DFT results

[DFT-PBEsol] K2MgZrSe4 (P2/m) (remark: doubtful): mean high-frequency relative permittivity = 7.393, directionally averaged long-wavelength refractive index = 2.719
[DFT-PBEsol] SnHfGeSiO8 (Imm2, #44): mean high-frequency relative permittivity = 4.391, directionally averaged long-wavelength refractive index = 2.095
[EV93] AuCsTe2Se (C2/c, #15) (remark: doubtful): mean high-frequency relative permittivity = 7.181, directionally averaged long-wavelength refractive index = 2.680
[DFT-PBEsol] TiSnSi2O8 (Pmmm): mean high-frequency relative permittivity = 4.806, directionally averaged long-wavelength refractive index = 2.192